Calculated properties

Q: What does PBEsol give for Mn at an interstitial site in zinc-blende SZn (in the lowest-energy configuration along its migration path) (remark: not checked against measurements)?
A: The relaxation volume for q = +2, EF at the VBM is 22.0 Å³ and the relaxation volume (charge state +2, electron reservoir at the CBM) is 39.5 Å³.

Q: What does DD-r2SCAN give for Cr at an interstitial site adjacent to Al at a substitutional site in diamond cubic Si (Fd-3m, no. 227) (minimum-energy configuration at every charge state)?
A: The relaxation volume ΔV_rel of the 0 charge state is 12.2 Å³, the biaxial strain coefficient of the formation energy, (001) plane, tensile strain positive, charge state q = 0 is -95 meV/%, the rate of change of the formation energy with uniaxial-stress tensile strain along [110], q = 0, lowest value over orientations is -52 meV/% and the rate of change of the formation energy with uniaxial-stress tensile strain along [110], q = 0, highest value over orientations is -38 meV/%.

Task: estimate the DD-r2SCAN result for H at an interstitial site adjacent to Mg on the Ga site in ZB AsGa (minimum-energy configuration at every charge state) (remark: the pair may not be bound).
Answer: relaxation volume for q = -2, EF at the VBM 10.4 Å³, relaxation volume (charge state -2, electron reservoir at the CBM) -25.9 Å³, min. slope of formation energy vs. (001) biaxial tensile strain across orientational variants of the defect, q = -2, EF = VBM -62 meV/%, maximum dE_f/dε over defect orientations for biaxial tensile strain in the (001) plane, q = -2, EF at the VBM -43 meV/%, minimum ∂E_form/∂ε over orientations, uniaxial tension along [110] with lateral relaxation, charge state -2, Fermi level at Ev -41 meV/% and max. dE_f/dε over orientations (uniaxial stress ∥ [110], tensile ε > 0, q = -2, EF = E_VBM) -2 meV/%

Q: What does r2SCAN give for a Sn vacancy defect adjacent to Ge on the Sn site in cassiterite (O2Sn) (in the lowest-energy configuration along its migration path) (remark: depends on the cell's size; a rival form or path lies close; an unsure charge correction; not checked against measurements)?
A: The relaxation volume for q = -4, EF at the VBM is 2.0 Å³ and the relaxation volume (charge state -4, electron reservoir at the CBM) is -32.3 Å³.

Task: estimate the r2SCAN result for B at an interstitial site in tetragonal Al3Nb (I4/mmm, no. 139) (most stable position, B coordination: 4 Al + 2 Nb) (remark: rough, from a coarse k-mesh).
Answer: relaxation volume 11.4 Å³

Task: estimate the HSE06 result for a N interstitial adjacent to Sn on the Ga site in wurtzite GaN (minimum-energy configuration at every charge state) (remark: not checked against measurements).
Answer: relaxation volume ΔV_rel of the 0 charge state 15.9 Å³, biaxial strain coefficient of the formation energy, (001) plane, tensile strain positive, charge state q = 0 -392 meV/%, rate of change of the formation energy with uniaxial-stress tensile strain along [100], q = 0, lowest value over orientations -137 meV/% and rate of change of the formation energy with uniaxial-stress tensile strain along [100], q = 0, highest value over orientations -126 meV/%

Q: What does r2SCAN give for Ar trapped at a vacancy of Al in CoAl (Pm-3m) (Ar next to 8 Co and 6 Al) (remark: run without spin, though r2SCAN would give the crystal moments; rough, from a coarse k-mesh)?
A: The relaxation volume is 10.3 Å³.

Task: estimate the r2SCAN result for an As vacancy defect adjacent to Be on the Ga site in CuAu-I ordered In0.5Ga0.5As (P-4m2, no. 115) (ordered alloy, ground-state structure in each charge state) (remark: not checked against measurements).
Answer: relaxation volume for q = +2, EF at the VBM 12.6 Å³, relaxation volume (charge state +2, electron reservoir at the CBM) 43.3 Å³, gradient of formation energy against tensile biaxial strain, (001) plane, charge +2, p-type limit (EF at VBM) -122 meV/%, strain coefficient of the formation energy (tension positive) for uniaxial loading along [100] of the tetragonal cell with free lateral relaxation, most negative or least positive over orientations, charge +2, Fermi level at EV -101 meV/% and maximum strain derivative of the defect formation energy over orientations, uniaxial tension along [100] of the tetragonal cell, charge state +2, Fermi level at the VBM -19 meV/%

Q: What does HSE06 give for Hf on the Al site adjacent to F on the O site in corundum (Al2O3) (minimum-energy configuration at every charge state) (remark: not checked against measurements)?
A: The relaxation volume ΔV_rel of the 0 charge state is 18.2 Å³, the biaxial strain coefficient of the formation energy, (001) plane, tensile strain positive, charge state q = 0 is -537 meV/%, the rate of change of the formation energy with uniaxial-stress tensile strain along [100], q = 0, lowest value over orientations is -198 meV/% and the rate of change of the formation energy with uniaxial-stress tensile strain along [100], q = 0, highest value over orientations is -171 meV/%.

Q: What does DD-r2SCAN give for Sc on Hf's site next to Ta on Hf's site in HfZrO4 (Pc) (an ordered alloy, in its lowest form at each charge) (remark: not checked against measurements)?
A: The relaxation volume for q = -1, EF at the VBM is -0.4 Å³ and the relaxation volume (charge state -1, electron reservoir at the CBM) is -2.5 Å³.

Q: What does HSE06 give for Mg on the Si site adjacent to Ga on the Si site in alpha-quartz O2Si (P3221, no. 154) (minimum-energy configuration at every charge state) (remark: not checked against measurements)?
A: The relaxation volume ΔV_rel of the 0 charge state is 7.7 Å³.

Q: What does HSE06 give for O on the C site adjacent to Mg on the Si site in 4H-CSi (minimum-energy configuration at every charge state) (remark: not checked against measurements)?
A: The relaxation volume ΔV_rel of the 0 charge state is 4.2 Å³, the biaxial strain coefficient of the formation energy, (001) plane, tensile strain positive, charge state q = 0 is -135 meV/%, the rate of change of the formation energy with uniaxial-stress tensile strain along [100], q = 0, lowest value over orientations is -57 meV/% and the rate of change of the formation energy with uniaxial-stress tensile strain along [100], q = 0, highest value over orientations is -47 meV/%.

Q: What does r2SCAN give for Be on Ga's site next to Zn on Ga's site in β-Ga2O3 (C2/m) (in its lowest form at each charge) (remark: not checked against measurements)?
A: The relaxation volume ΔV_rel of the 0 charge state is 0.4 Å³, the biaxial strain coefficient of the formation energy, (001) plane, tensile strain positive, charge state q = 0 is -33 meV/% and the dE_f/dε (uniaxial stress ∥ [100], tensile ε > 0, q = 0) is -20 meV/%.

Q: What does DD-r2SCAN give for N on the O site adjacent to La on the Hf site in ferroelectric orthorhombic HfO2 (minimum-energy configuration at every charge state) (remark: not checked against measurements)?
A: The relaxation volume ΔV_rel of the 0 charge state is 14.3 Å³, the biaxial strain coefficient of the formation energy, (001) plane, tensile strain positive, charge state q = 0 is -204 meV/% and the dE_f/dε (uniaxial stress ∥ [100], tensile ε > 0, q = 0) is -102 meV/%.

Q: What does r2SCAN give for I at an interstitial site in orthorhombic IrSi (Pnma, no. 62) (competing low-energy geometry, I_Si plus the kicked-out Si in an off-lattice position, I coordination: 6 Ir + 2 Si, d(I–nearest ideal Si site) = 0.12 Å) (remark: rough, from a coarse k-mesh)?
A: The relaxation volume is 26.9 Å³.

Q: What does DD-r2SCAN give for a Hf vacancy defect adjacent to P on the Si site in tetragonal HfO4Si (I41/amd, no. 141) (minimum-energy configuration at every charge state) (remark: not checked against measurements)?
A: The relaxation volume for q = -1, EF at the VBM is 3.2 Å³, the relaxation volume (charge state -1, electron reservoir at the CBM) is -0.7 Å³, the gradient of formation energy against tensile biaxial strain, (001) plane, charge -1, p-type limit (EF at VBM) is -51 meV/%, the minimum ∂E_form/∂ε over orientations, uniaxial tension along [100] with lateral relaxation, charge state -1, Fermi level at Ev is -90 meV/% and the max. dE_f/dε over orientations (uniaxial stress ∥ [100], tensile ε > 0, q = -1, EF = E_VBM) is 42 meV/%.

Task: estimate the HSE06 result for a F vacancy defect adjacent to La on the Ca site in cubic CaF2 (Fm-3m, no. 225) (minimum-energy configuration at every charge state) (remark: not checked against measurements).
Answer: relaxation volume for q = +1, EF at the VBM 9.9 Å³ and relaxation volume (charge state +1, electron reservoir at the CBM) 22.1 Å³

Task: estimate the DD-r2SCAN result for Y on the Al site adjacent to Hf on the Al site in w-AlN (minimum-energy configuration at every charge state) (remark: not checked against measurements).
Answer: relaxation volume for q = +1, EF at the VBM 20.3 Å³, relaxation volume (charge state +1, electron reservoir at the CBM) 27.3 Å³, gradient of formation energy against tensile biaxial strain, (001) plane, charge +1, p-type limit (EF at VBM) -435 meV/%, minimum ∂E_form/∂ε over orientations, uniaxial tension along [100] with lateral relaxation, charge state +1, Fermi level at Ev -157 meV/% and max. dE_f/dε over orientations (uniaxial stress ∥ [100], tensile ε > 0, q = +1, EF = E_VBM) -154 meV/%

Task: estimate the HSE06 result for F at an interstitial site in quartz-type GeO2 (in the lowest-energy configuration along its migration path) (remark: a rival form or path lies close; not checked against measurements).
Answer: relaxation volume for q = +1, EF at the VBM 7.7 Å³ and relaxation volume (charge state +1, electron reservoir at the CBM) 16.7 Å³

Q: What does r2SCAN give for an Al vacancy defect adjacent to N at an interstitial site in trigonal Al3Cu2 (P-3m1, no. 164) (vacancy on the 2d Al site, in a hole beside the vacant site) (remark: only metastable, as the same atoms are lower as a pair)?
A: The point-defect relaxation volume from a 180-site supercell calculation is 5.4 Å³, the minimum interatomic distance between the defect atom and Al is 1.81 Å, the separation between the N defect and the vacancy center is 2.36 Å and the Bader charge on the N point-defect atom is -2.27 e.

Q: What does HSE06 give for K at an interstitial site in cubic AsB (in the lowest-energy configuration along its migration path) (remark: not checked against measurements)?
A: The relaxation volume for q = +1, EF at the VBM is 30.5 Å³ and the relaxation volume (charge state +1, electron reservoir at the CBM) is 29.4 Å³.

Q: What does HSE06 give for Ti on the In site adjacent to N on the O site in bixbyite In2O3 (Ia-3, no. 206) (minimum-energy configuration at every charge state) (remark: an unsure charge correction; not checked against measurements)?
A: The relaxation volume for q = +3, EF at the VBM is 3.7 Å³ and the relaxation volume (charge state +3, electron reservoir at the CBM) is 21.5 Å³.

Task: estimate the DD-r2SCAN result for H at an interstitial site adjacent to Ca on the La site in rhombohedral perovskite AlLaO3 (minimum-energy configuration at every charge state) (remark: rough, as the host's stress is far from linear; not checked against measurements).
Answer: relaxation volume ΔV_rel of the 0 charge state 0.9 Å³, biaxial strain coefficient of the formation energy, (001) plane, tensile strain positive, charge state q = 0 -39 meV/%, rate of change of the formation energy with uniaxial-stress tensile strain along [100], q = 0, lowest value over orientations -23 meV/% and rate of change of the formation energy with uniaxial-stress tensile strain along [100], q = 0, highest value over orientations -2 meV/%

Q: What does HSE06 give for S at an interstitial site in zinc-blende AlAs (in the lowest-energy configuration along its migration path) (remark: not checked against measurements)?
A: The relaxation volume ΔV_rel of the 0 charge state is 20.4 Å³.

Task: estimate the DD-r2SCAN result for Cr on Ga's site in zinc-blende GaP (F-43m) (in its lowest form at each charge) (remark: not checked against measurements).
Answer: relaxation volume for q = -1, EF at the VBM 2.8 Å³, relaxation volume (charge state -1, electron reservoir at the CBM) 5.6 Å³, min. slope of formation energy vs. (001) biaxial tensile strain across orientational variants of the defect, q = -1, EF = VBM -82 meV/%, maximum dE_f/dε over defect orientations for biaxial tensile strain in the (001) plane, q = -1, EF at the VBM 14 meV/%, minimum ∂E_form/∂ε over orientations, uniaxial tension along [110] with lateral relaxation, charge state -1, Fermi level at Ev -40 meV/% and max. dE_f/dε over orientations (uniaxial stress ∥ [110], tensile ε > 0, q = -1, EF = E_VBM) 7 meV/%

Task: estimate the r2SCAN result for a C interstitial adjacent to Ge at a substitutional site in cubic C (Fd-3m, no. 227) (minimum-energy configuration at every charge state) (remark: the spin is unsure).
Answer: relaxation volume ΔV_rel of the 0 charge state 21.6 Å³, min. slope of formation energy vs. (001) biaxial tensile strain across orientational variants of the defect, charge 0 -1277 meV/%, largest (most positive or least negative) strain derivative of the formation energy among defect orientations, (001) biaxial tension, q = 0 -707 meV/%, rate of change of the formation energy with uniaxial-stress tensile strain along [110], q = 0, lowest value over orientations -677 meV/% and rate of change of the formation energy with uniaxial-stress tensile strain along [110], q = 0, highest value over orientations -327 meV/%

Q: What does DD-r2SCAN give for F on O's site next to a vacancy of O in hexagonal La2O3 (P-3m1) (in its lowest form at each charge) (remark: the spin is unsure; not checked against measurements)?
A: The relaxation volume for q = -3, EF at the VBM is 12.9 Å³ and the relaxation volume (charge state -3, electron reservoir at the CBM) is 11.5 Å³.

Task: estimate the r2SCAN result for O migration by the interstitial mechanism in NbC (Fm-3m) (at rest O takes a site of C and pushes that atom out, at the highest saddle for diffusion in three dimensions, O next to 4 C and 3 Nb) (remark: rough, from a coarse k-mesh).
Answer: relaxation volume 10.1 Å³

Q: What does HSEsol give for P on the Si site adjacent to Al on the Si site in orthorhombic N2OSi2 (Cmc21, no. 36) (minimum-energy configuration at every charge state) (remark: not checked against measurements)?
A: The relaxation volume ΔV_rel of the 0 charge state is 1.5 Å³, the biaxial strain coefficient of the formation energy, (001) plane, tensile strain positive, charge state q = 0 is -32 meV/% and the dE_f/dε (uniaxial stress ∥ [100], tensile ε > 0, q = 0) is -22 meV/%.

Q: What does HSE06 give for Sb at an interstitial site in zinc-blende InP (in the lowest-energy configuration along its migration path) (remark: a rival form or path lies close; the same calculation in r2SCAN missed its lab check)?
A: The relaxation volume for q = +1, EF at the VBM is 37.2 Å³ and the relaxation volume (charge state +1, electron reservoir at the CBM) is 51.4 Å³.

Q: What does DD-r2SCAN give for Zr on the Sc site adjacent to Al on the Sc site in cubic O3Sc2 (Ia-3, no. 206) (minimum-energy configuration at every charge state) (remark: not checked against measurements)?
A: The relaxation volume for q = -1, EF at the VBM is -2.6 Å³, the relaxation volume (charge state -1, electron reservoir at the CBM) is -3.9 Å³, the min. slope of formation energy vs. (001) biaxial tensile strain across orientational variants of the defect, q = -1, EF = VBM is 27 meV/%, the maximum dE_f/dε over defect orientations for biaxial tensile strain in the (001) plane, q = -1, EF at the VBM is 44 meV/%, the minimum ∂E_form/∂ε over orientations, uniaxial tension along [110] with lateral relaxation, charge state -1, Fermi level at Ev is -15 meV/% and the max. dE_f/dε over orientations (uniaxial stress ∥ [110], tensile ε > 0, q = -1, EF = E_VBM) is 35 meV/%.